DFT results

Task: estimate the HSE06 + spin-orbit coupling result for electrons in YBi2O4Br [P4/mmm].
Answer: peak thermoelectric power factor per relaxation time at 300 K 2.4 ×10¹⁰ W/(m K² s), peak thermoelectric power factor per relaxation time at 600 K 6.5 ×10¹⁰ W/(m K² s) and peak thermoelectric power factor per relaxation time at 900 K 11 ×10¹⁰ W/(m K² s)

Q: What does r2SCAN + spin-orbit coupling give for mobile electrons in wolframite-type magnesium tungsten oxide?
A: The peak thermoelectric power factor per relaxation time at 300 K is 8.5 ×10¹⁰ W/(m K² s), the peak thermoelectric power factor per relaxation time at 600 K is 18 ×10¹⁰ W/(m K² s) and the peak thermoelectric power factor per relaxation time at 900 K is 21 ×10¹⁰ W/(m K² s).

Q: What does HSE06 + spin-orbit coupling give for holes in Au3AsS3 [R3c]?
A: The peak thermoelectric power factor per relaxation time at 300 K is 3.6 ×10¹⁰ W/(m K² s), the peak thermoelectric power factor per relaxation time at 600 K is 9.4 ×10¹⁰ W/(m K² s) and the peak thermoelectric power factor per relaxation time at 900 K is 14 ×10¹⁰ W/(m K² s).

Task: estimate the r2SCAN + spin-orbit coupling result for mobile electrons in arsenic dioxide [Pnma, orthorhombic].
Answer: peak thermoelectric power factor per relaxation time at 300 K 12 ×10¹⁰ W/(m K² s), peak thermoelectric power factor per relaxation time at 600 K 24 ×10¹⁰ W/(m K² s) and peak thermoelectric power factor per relaxation time at 900 K 36 ×10¹⁰ W/(m K² s)

Task: estimate the HSE06 + spin-orbit coupling result for mobile electrons in chalcopyrite AIS.
Answer: peak thermoelectric power factor per relaxation time at 300 K 1.6 ×10¹⁰ W/(m K² s), peak thermoelectric power factor per relaxation time at 600 K 4.4 ×10¹⁰ W/(m K² s) and peak thermoelectric power factor per relaxation time at 900 K 7.9 ×10¹⁰ W/(m K² s)

Task: estimate the HSE06 + spin-orbit coupling result for mobile electrons in Ba$_{2}$S$_{3}$ [I4$_{1}$md, tetragonal].
Answer: peak thermoelectric power factor per relaxation time at 300 K 43 ×10¹⁰ W/(m K² s), peak thermoelectric power factor per relaxation time at 600 K 72 ×10¹⁰ W/(m K² s) and peak thermoelectric power factor per relaxation time at 900 K 91 ×10¹⁰ W/(m K² s)

Q: What does HSE06 + spin-orbit coupling give for mobile electrons in AuIrSe$_{2}$ [R$\bar{3}$m, rhombohedral]?
A: The peak thermoelectric power factor per relaxation time at 300 K is 16 ×10¹⁰ W/(m K² s), the peak thermoelectric power factor per relaxation time at 600 K is 45 ×10¹⁰ W/(m K² s) and the peak thermoelectric power factor per relaxation time at 900 K is 91 ×10¹⁰ W/(m K² s).

Q: What does r2SCAN + spin-orbit coupling give for mobile electrons in Ca$_{3}$Al$_{2}$P$_{4}$ [C2/c, monoclinic]?
A: The (PF/τ)_max (300 K, abs(S) ≥ 100 μV/K) is 4.5 ×10¹⁰ W/(m K² s).

Q: What does r2SCAN + spin-orbit coupling give for holes in Ba6ZrS8 [Fm-3m]?
A: The peak thermoelectric power factor per relaxation time at 300 K is 30 ×10¹⁰ W/(m K² s), the peak thermoelectric power factor per relaxation time at 600 K is 42 ×10¹⁰ W/(m K² s) and the peak thermoelectric power factor per relaxation time at 900 K is 45 ×10¹⁰ W/(m K² s).

Task: estimate the HSE06 + spin-orbit coupling result for mobile holes (h⁺) in ZrGeF$_{6}$ [P2/c, monoclinic].
Answer: peak thermoelectric power factor per relaxation time at 300 K 9.7 ×10¹⁰ W/(m K² s), peak thermoelectric power factor per relaxation time at 600 K 17 ×10¹⁰ W/(m K² s) and peak thermoelectric power factor per relaxation time at 900 K 18 ×10¹⁰ W/(m K² s)

Q: What does HSE06 + spin-orbit coupling give for electrons in AgNO3 [Pbca]?
A: The peak thermoelectric power factor per relaxation time at 300 K is 4.3 ×10¹⁰ W/(m K² s), the peak thermoelectric power factor per relaxation time at 600 K is 9.6 ×10¹⁰ W/(m K² s) and the peak thermoelectric power factor per relaxation time at 900 K is 13 ×10¹⁰ W/(m K² s).

Q: What does HSE06 + spin-orbit coupling give for holes in Ba2La3Si3O12F [P63/m] (remark: The holes are so heavy that they may hop rather than move in bands, which the calculation assumes)?
A: The peak thermoelectric power factor per relaxation time at 300 K is 4.7 ×10¹⁰ W/(m K² s), the peak thermoelectric power factor per relaxation time at 600 K is 8.5 ×10¹⁰ W/(m K² s) and the peak thermoelectric power factor per relaxation time at 900 K is 10 ×10¹⁰ W/(m K² s).